Within HSE06, the Ag_i defect in rutile GeO2 (remark: a lower state may be missing; less sure for a partly filled d or f shell; the host's gap may be too narrow; this method missed its lab check) is found to have a (+3/+2) thermodynamic transition level above the valence band edge of 0.66 eV, a (+3/+2) thermodynamic transition level below the conduction band edge of 3.11 eV, a (+2/+1) thermodynamic transition level above the valence band edge of 1.65 eV and a (+2/+1) thermodynamic transition level below the conduction band edge of 2.13 eV.
Ga–P oxidation by H2O2(aq) in GaP modeled as the Ga(OH)2(H2O)-PH2 cluster (1 further explicit water, etchant at 1 mol/L, multistep oxidation) was studied in PBE0-D3(BJ)/SMD//B3LYP-D4 (remark: this method missed its lab check; B3LYP-D4 and ωB97M-V disagree, so the saddle may be misplaced; the metal has fewer neighbors than in many solids, so may react far more easily than its film; the metal may hold too few waters; ωB97M-V's barriers on metals are below measured ones), where its Gibbs free energy barrier at 25 °C (largest rise from the reactants or any preceding minimum) equals 86.8 kJ mol⁻¹ and its decadic logarithm of the Eyring–Polanyi rate per bond in s⁻¹ at 25 °C with etchant at 1 mol dm⁻³ equals -2.4.
the reaction Ru(hfac)2(CO)2* → Ru(CF3C(O)CC(CF3)O)(hfac)(CO)2* + H* on Ru(0001) precovered with 23.9 B per nm² (1.59 nm² cell, hfac: hexafluoroacetylacetonate) was studied in rev-vdW-DF2 (remark: this method missed its lab check on clean surfaces' barriers; the barrier may be too high, as the path starts above the reactants' lowest state; the search may have missed a lower arrangement of the layer; the clean surface was searched harder than the layer), where its transition-state energy relative to that on the clean surface, both referenced to the gas phase equals 2.31 eV.
Within r2SCAN+rVV10, one Nb atom on free-standing pristine monolayer 1T-PtS2 (at its deepest site) (remark: at its deepest site the atom has taken the place of one Pt, which it pushed off) is found to have an out-of-plane distance from the center plane of the sheet of 0.47 Å, a Bader charge of Nb of 1.85 e, a Hirshfeld moment on Nb of 0.54 μ_B, a total spin magnetic moment of 1 μ_B, a minimum Nb–S distance of 2.34 Å and a minimum Nb–Pt distance of 2.49 Å.
An O atom (bonded to 3 Al at 1.76 to 1.79 Å; 1.4 Å into the amorphous Al2O3 from the interface) in a stack of amorphous Al2O3 on amorphous In3GaZn2O8 was studied in HSE06 ΔSCF (remark: atoms' shifts narrowly missed their lab check; one small model of the interface), where its O 1s chemical shift from the average binding energy in the bulk-like region of the amorphous Al2O3 equals 0.69 eV.
Within rev-vdW-DF2//r2SCAN+rVV10, the etch step (*O)SiF3 + HF(g) + NH3(g) → *OH + NH3(g) + SiF4(g) (HF breaking the last Si-O back bond, with NH3 as the proton's relay; once the site has reacted with 2 HF) on OH-covered amorphous SiO2 (4.1 nm⁻²) (bonded neighbors of one Si in the initial state: F (1.57 Å), F (1.57 Å), F (1.57 Å), O (1.59 Å), lateral cell area 1.45 nm²) (remark: r2SCAN+rVV10 missed its lab check on barriers; a higher saddle may lie on the way; a lower path may exist; one patch of a glass that a learned potential made; one site of one small amorphous model; the saddle covers only a later part of the step; the saddle covers only part of the step; the saddle may be that of another motion; the surface is metastable, as it has a lower form) is found to have a reverse barrier height referenced to the adsorbed products of 0.14 eV.
Within HSE06, substitutional Co on the Zr site in freestanding 1T-ZrSe2 monolayer (remark: a charge is only barely stable; such values missed their lab check) is found to have a (-1/-2) thermodynamic transition level above the valence band edge of 0.59 eV, a (-1/-2) thermodynamic transition level below the conduction band edge of 0.61 eV and a vacuum-referenced (-1/-2) charge transition level of -5.58 eV.
Within r2SCAN, an In atom (bonded to 5 O; 3.81 Å from the defect) at an O vacancy (charge 0; the missing O was bonded to 1 In and 2 Ga; nearest metals Ga at 1.4 Å, In at 1.9 Å, Ga at 2.2 Å, In at 3.6 Å and Ga at 3.7 Å) in amorphous indium gallium oxide with an atomic In:Ga ratio of 1:1 (remark: such values missed their lab check, which had only other elements; a learned potential made the glass) is found to have a ¹¹⁵In C_Q of 209 MHz and a η (EFG) of 0.22.
B on Ga's site next to Be on Ga's site in wurtzite GaN [P63mc] (charge 0, spin 1/2, about Cs symmetry) was studied in r2SCAN on HSE06 geometries, where its spin population summed over all B atoms equals -0.02 electrons, its spin population summed over all Be atoms equals 0.00 electrons, its spin population summed over all Ga atoms equals -0.01 electrons and its spin population summed over all N atoms equals 1.02 electrons.
antipolar orthorhombic (Pbca) Hf0.5Zr0.5O2 with N on 3.12% of the anion sites and F on 3.12% of the anion sites (unstressed, disorder represented by a single Hf16Zr16O60N2F2 quasirandom cell) was studied in HSE06 on r2SCAN+rVV10 geometries (remark: not checked against measurements), where its calculated E_gap (counting any defect levels) equals 5.08 eV.
Within r2SCAN, an H atom (of a hydroxyl; nearest O at 0.968 and 2.28 Å; its O has Zn at 2.15 Å (which has 4 O), In at 2.22 Å (6 O), Zn at 2.33 Å (5 O)) at interstitial H (charge -1; as a hydroxyl; nearest metals Zn at 2.5 Å, Zn at 2.8 Å, In at 2.8 Å, In at 2.8 Å and Zn at 2.8 Å) in non-crystalline In–Ga–Zn oxide with [In]:[Ga]:[Zn] = 5:1:3 (remark: such values missed their lab check, which had only other elements; a learned potential made the glass; it may ionize in a larger cell; metals trap two of the electrons, and in HSE06 such forms are almost never as stable as charge +1; includes a lasting rearrangement of the glass) is found to have a C_Q (e²qQ/h) of ²H of 0.296 MHz and a η (EFG) of 0.01.
Within ωB97M-V/SMD//B3LYP-D4, Ge–Ge bond cleavage in GeH(GeH3)2-GeH3 (Ge cluster model) by H2O, assisted by H3PO4, in aqueous solution (3 more waters included explicitly, 1 mol dm⁻³ etchant, proceeds directly with no adduct) (remark: this method missed its lab check; rough, as its top isn't a saddle; ωB97M-V's barriers for Ge and SiGe are far above those from measured etch rates) is found to have a Gibbs free energy barrier at 25 °C (largest rise from the reactants or any preceding minimum) of 181.4 kJ mol⁻¹, a decadic logarithm of the Eyring–Polanyi rate per bond in s⁻¹ at 25 °C with etchant at 1 mol dm⁻³ of -19.0 and a log_10 of the second-order transition-state theory rate constant per bond in M⁻¹ s⁻¹ (25 °C, dilute limit) of -19.0.
The Na_Zn defect in cubic ordered ZnSe0.25S0.75 [P-43m, cubic] (ordered compound, μi set to the pure elements) was studied in r2SCAN with HSE06 band edges (remark: not checked against measurements), where its defect formation energy at mid-gap equals 0.38 eV and its defect charge state q (EF at midgap) equals -1 e.
An O atom (bonded to 2 In and 2 Ga; 2.64 Å from the defect) at an O vacancy (charge +2; the missing O was bonded to 4 In; nearest metals In at 2.0 Å, In at 2.3 Å, In at 2.3 Å, In at 2.4 Å and Ga at 3.8 Å) in non-crystalline In–Ga–Zn oxide with [In]:[Ga]:[Zn] = 2:3:1 was studied in LAK on r2SCAN geometries (remark: such values missed their lab check; a learned potential made the glass; includes a lasting rearrangement of the glass), where its ¹⁷O QCC (C_Q) equals 3.27 MHz.
An In atom (bonded to 5 O; 3.85 Å from the defect) at an O vacancy (charge 0; the missing O was bonded to 2 In and 1 Zn; nearest metals Zn at 1.6 Å, In at 1.7 Å, In at 1.8 Å, In at 3.3 Å and Zn at 3.6 Å) in amorphous indium zinc oxide with an atomic In:Zn ratio of 1:2 was studied in r2SCAN (remark: not checked against measurements; a learned potential made the glass; with the core hole its sign may differ), where its initial-state In 1s core-level binding energy shift relative to the In average in the defect-free film equals 0.23 eV and its initial-state indium 1s core-electron binding energy minus that of the same atom without the defect equals 0.02 eV.
MoHF5 + SiH4 → MoH2F4 + SiH3F (gas-phase ligand exchange) was studied in PBE0-D3(BJ)//ωB97X-D3(BJ) (remark: not checked against measurements; a species has a lower, rearranged form), where its reaction enthalpy ΔHr (298 K) equals -64.9 kJ mol⁻¹.
Within HSE06, As on O's site in Zn2SnO4 [P4122] (on the 8d site with 3 Zn + 1 Sn neighbours at a mean 2.04 Å) (remark: a lower state may be missing; a charge may not be stable; an unsure finite-size correction; the carriers may be the host's own; the host's gap may be too narrow; not checked against measurements) is found to have a (+7/+5) thermodynamic transition level above the valence band edge of 0.08 eV and a (+7/+5) thermodynamic transition level below the conduction band edge of 3.23 eV.
Within HSE06 on r2SCAN geometries, a Zn atom (bonded to 4 O; 3.00 Å from the defect) at an O vacancy (charge 0; the missing O was bonded to 2 Ga and 1 Zn; nearest metals Ga at 1.6 Å, Ga at 1.8 Å, Zn at 2.5 Å, Zn at 3.0 Å and Zn at 3.4 Å) in amorphous Ga-Zn oxide (Ga:Zn = 1:5) (remark: such values missed their lab check; a learned potential made the glass) is found to have a nuclear quadrupole coupling constant C_Q of ⁶⁷Zn of -6.7 MHz.
ZrO2 in the monoclinic P21/c phase (epitaxially strained to the (101) plane of the polar phase at -2% biaxial strain, in its own lowest-energy orientation) was studied in HSE06 on r2SCAN+rVV10 geometries (remark: not checked against measurements; the monoclinic phase is strongly distorted), where its relative energy with respect to the ferroelectric Pca2_1 film equals 0.0 meV per formula unit.
Within r2SCAN, interstitial Be at the 90° Shockley partial in Si [Fd-3m] (Burgers vector 1/6⟨112⟩, line along ⟨110⟩, glide plane (111), core structure: glide set, with the single-period reconstruction, one defect per 15.4 Å of line) (remark: not checked against measurements) is found to have a (+2/+1) transition level above the bulk valence band maximum for the defect in bulk material of 0.14 eV and a (+1/0) transition level above the bulk valence band maximum for the defect in bulk material of 0.55 eV.
The La_Mo defect in 2H-MoTe2 [P6_3/mmc, hexagonal] was studied in DD-RSH-CAM (remark: this charge state isn't settled), where its dNN(La–Te) at q = -3 equals 3.00 Å and its off-center displacement of La (charge state -3) equals 0.02 Å.
Within HISS, an O vacancy with added F near the interface of SiO2 on Si(001) (model 3) (5.6 Å into the amorphous SiO2 from interface 1) (remark: one site in one model; not checked against measurements) is found to have a F binding energy at fixed charge state q = 0 (free-atom reference, positive = bound) of 4.74 eV, a F detachment energy to a free atom (electron chemical potential at Si midgap, positive if bound) of 5.23 eV and a fluorine binding energy referenced to the free atom for a Fermi level at the silicon conduction band edge (positive when bound) of 4.74 eV.
a single Al adatom on bare InAs(110) was studied in r2SCAN+rVV10 (remark: this method missed its lab check on metal adatoms; a lower site may have been missed; the adatom is metastable, as it's lower once it enters or rearranges the surface), where its energy of adsorption from the free atom (negative for stable adsorption) equals -2.358 eV.
a bilayer of GaSe-type GaInS2 (S-Ga-In-S from the bottom) on SnSe2 in AbC BccB stacking (stacking listed bottom to top, anions in uppercase, layers strained to a common in-plane lattice constant) was studied in r2SCAN+rVV10 (remark: not checked against measurements), where its valence band maximum at 0.24 of the way from Γ to M relative to the upper vacuum level equals -6.513 eV, its share of the VBM partial charge density in layer 1 from the bottom equals 100 %, its share of the VBM partial charge density in layer 2 from the bottom equals 0.00 %, its CB edge position (M point) vs. top vacuum level equals -5.496 eV, its layer-projected weight of the conduction band minimum (CBM) on layer 1 from the bottom equals 98 % and its layer-projected weight of the conduction band minimum (CBM) on layer 2 from the bottom equals 2 %.
tetragonal TaAl3 [I4/mmm, tetragonal] (D0₂₂ structure, equibiaxial tension in (110), normal direction relaxed) was studied in r2SCAN (remark: past the first instability in r2SCAN), where its smallest elastic wave modulus when biaxially strained by 14% equals 24.2 GPa.
the reaction AlH(N(CH3)3)* → AlH* + N(CH3)3* on Al/Cu-terminated θ-CuAl2(101) was studied in harmonic transition-state theory on optB88-vdW//rev-vdW-DF2 (remark: the same calculation in rev-vdW-DF2 missed its lab check on barriers), where its lg(k_fwd/s⁻¹) at 200 °C equals 6.2, its lg(k_fwd/s⁻¹) at 300 °C equals 7.5, its lg(k_fwd/s⁻¹) at 400 °C equals 8.4 and its log10 of the reverse reaction rate per site in s⁻¹ at unit coverages and 300 °C equals 8.5.
Within ωB97M-V/SMD//B3LYP-D4, TS1 for Al-N cleavage of AlF2(H2O)-NHAl(OH)2(H2O) (AlN cluster model) by HF + H3O⁺ in aqueous solution (3 further explicit waters, etchant at 1 mol/L, its parts already together, a path on which the metal first binds the new group; at this point: Al-F forms and H transfer) is found to have a Wiberg bond index of the Al–N bond to the leaving group of 0.48, an IAO charge on the central Al atom of 1.58 e, a leaving N atom charge (IAO) of -1.04 e and a Wiberg bond index of the forming Al–F bond of 0.13.
An ordered monolayer of the phosphonic acid C10H6F17O3P (R-PO(OH)2 → RPO3H* + H*, R = 1H,1H,2H,2H-perfluorodecyl, H* on a surface anion) on bare tetragonal SrTiO3(001), TiO2-ended (packing density 3.3 molecules/nm², 1 per supercell) was studied in r2SCAN+rVV10 on rev-vdW-DF2 geometries (remark: this kind of calculation missed its lab check; such changes were mostly too negative), where its work function shift ΔΦ on coating (vacuum-level step, excluding band bending) equals 1.06 eV.
Within r2SCAN, rhenium diffusing by the vacancy mechanism in orthorhombic Mo2C [Pbcn, orthorhombic] (Mo-site substitution plus Mo vacancy, a < c < b cell convention) (remark: not checked against measurements; activation energies built on it missed their lab check) is found to have a migration barrier within the (010) plane of 2.75 eV, an upper-bound activation energy for migration in three dimensions of 3.21 eV and an E_saddle,max (solute hops) − E_min (solute–vacancy pair) of 2.75 eV.
Within r2SCAN molecular dynamics, one impact of a neutral 25 eV Ar atom on single-layer WS2 nanosheet (incidence along the surface normal, lateral distance 0.49 Å to an S at the top and 1.42 Å to a W 1.6 Å below the top, slab temperature 0 K) (remark: one trajectory, not a mean) is found to have a largest depth attained by Ar along the inward normal from the uppermost host atom (negative above it) of -0.79 Å, a projectile–S distance of closest approach of 1.63 Å, a projectile–W distance of closest approach of 2.62 Å, a maximum recoil energy Er,max of S slab atoms of 8.82 eV and a maximum recoil energy Er,max of W slab atoms of 4.07 eV.
Within r2SCAN, Ga vacancy point defect near the junction of GaN(0001) and Al0.25Ga0.75N lattice-coherent with it in the plane (4.2 Å into the GaN from interface 2 (N-face (000-1) GaN against Al0.25Ga0.75N), site bonded to 4 N) (remark: one site in one model; one charge is only metastable; the defect moves or rebonds away from this site; a broken-symmetry spin state; the same calculation in HSE06 missed its lab check) is found to have a thermodynamic charge transition level ε(+2/+1) referenced to the GaN valence band maximum of -0.05 eV.
the reaction Al(C2H5)2(dmap)* → Al(C2H5)(dmap)* + C2H5* on Al-terminated NiAl(100) (dmap: 1-dimethylamino-2-propoxide) was studied in optB88-vdW//rev-vdW-DF2 (remark: the same calculation in rev-vdW-DF2 missed its lab check; no saddle was found on the path), where its maximum energy along the proposed reaction path, relative to the adsorbed reactant equals 0.00 eV and its E_max of the proposed path vs. gas-phase reactant equals -2.42 eV.